Calculated properties

compound & symmetry & system & method & result \\
\hline
Hf$_{3}$Zr$_{3}$O$_{2}$ & C2 & -1% biaxial strain in the (001) plane & PBEsol & maximum distance from O to its first-shell neighbors 2.254 Å; perpendicular strain ε$_{⊥}$ along the (001) normal 0.798 % \\
NbRu3O8 & Cmmm & -1% biaxial strain in the (100) plane & PBE & maximum distance from O to its first-shell neighbors 2.068 Å; perpendicular strain ε$_{⊥}$ along the (100) normal 0.469 % \\
ScAlO$_{3}$ & C2/m & -1.5% uniaxial strain along [100] & PBEsol & maximum distance from O to its first-shell neighbors 1.794 Å; mean transverse strain ε$_{trans}$ 0.386 % \\
HfGe2TiO8 & Pmm2 & +3% uniaxial strain along [010] & PBE+D3(BJ) & maximum distance from O to its first-shell neighbors 2.220 Å; mean transverse strain ε$_{trans}$ -0.652 % \\
monoclinic HfO2 & P21/c & -3% uniaxial strain along [100] & PBE & maximum distance from O to its first-shell neighbors 2.256 Å; mean transverse strain ε$_{trans}$ 0.756 % \\
SnGeO4 & Cmmm & -0.5% biaxial strain in the (001) plane & PBEsol & maximum distance from O to its first-shell neighbors 2.069 Å; perpendicular strain ε$_{⊥}$ along the (001) normal 0.354 % \\
Ba$_{3}$Ti$_{2}$SnO$_{9}$ & Cmm2 & - & r2SCAN & maximum distance from O to its first-shell neighbors 2.075 Å \\
CuGaO$_{2}$ & Cmc2$_{1}$ & +1.5% biaxial strain in the (010) plane & rev-vdW-DF2 & maximum distance from O to its first-shell neighbors 2.147 Å; perpendicular strain ε$_{⊥}$ along the (010) normal -1.624 % \\
orthorhombic BaTiO$_{3}$ & - & +1.5% biaxial strain in the (001) plane & PBE & maximum distance from O to its first-shell neighbors 2.034 Å; perpendicular strain ε$_{⊥}$ along the (001) normal -0.677 % \\
La$_{2}$LuAlO$_{6}$ & C2/m & -0.8% uniaxial strain along [001] & r2SCAN & maximum distance from O to its first-shell neighbors 2.365 Å; mean transverse strain ε$_{trans}$ 0.269 % \\
Ta3VO10 & Pm & -1% uniaxial strain along [010] & PBE & maximum distance from O to its first-shell neighbors 2.222 Å; mean transverse strain ε$_{trans}$ 0.300 % \\
Mg$_{2}$CrMoO$_{8}$ & Amm2 & - & PBEsol & maximum distance from O to its first-shell neighbors 1.792 Å \\
GaVO4 & Cmmm & at 5 GPa & PBEsol & maximum distance from O to its first-shell neighbors 2.027 Å; volume change -2.388 % \\
CrMnO$_{4}$ & Cmmm & -2.25% uniaxial strain along [100] & PBEsol & maximum distance from O to its first-shell neighbors 1.890 Å; mean transverse strain ε$_{trans}$ 0.381 % \\
WMoO6 & Pm & +1.5% biaxial strain in the (001) plane & rVV10 & maximum distance from O to its first-shell neighbors 1.992 Å; perpendicular strain ε$_{⊥}$ along the (001) normal -2.135 % \\
NbTi$_{3}$O$_{8}$ & C222 & +1% biaxial strain in the (001) plane & PBE & maximum distance from O to its first-shell neighbors 2.028 Å; perpendicular strain ε$_{⊥}$ along the (001) normal -1.130 % \\
Sn$_{3}$GeO$_{4}$ & Cm & +1% uniaxial strain along [001] & rev-vdW-DF2 & maximum distance from O to its first-shell neighbors 2.237 Å; mean transverse strain ε$_{trans}$ -0.344 % \\
HfSnO$_{4}$ & Cmmm & +1.2% uniaxial strain along [100] & PBEsol & maximum distance from O to its first-shell neighbors 2.098 Å; mean transverse strain ε$_{trans}$ -0.177 % \\
CaCuV$_{4}$O$_{12}$ & P$\bar{1}$ & +1.5% biaxial strain in the (001) plane & PBE & maximum distance from O to its first-shell neighbors 2.322 Å; perpendicular strain ε$_{⊥}$ along the (001) normal -0.618 % \\
Mg$_{2}$GaAl$_{3}$O$_{8}$ & Cm & -2.4% uniaxial strain along [010] & PBEsol & maximum distance from O to its first-shell neighbors 2.107 Å; mean transverse strain ε$_{trans}$ 0.908 % \\
Hf3SiO8 & P2/m & at 12 GPa & PBEsol & maximum distance from O to its first-shell neighbors 2.062 Å; volume change -4.747 % \\
TiVO4 & Cmmm & - & PBE & maximum distance from O to its first-shell neighbors 2.021 Å \\
MnZnO2 & Pmc21 & -1% biaxial strain in the (001) plane & PBE & maximum distance from O to its first-shell neighbors 2.065 Å; perpendicular strain ε$_{⊥}$ along the (001) normal 1.098 % \\
HfGeSi$_{2}$O$_{8}$ & Pmmm & at 20 GPa & r2SCAN & maximum distance from O to its first-shell neighbors 1.936 Å; volume change -6.363 % \\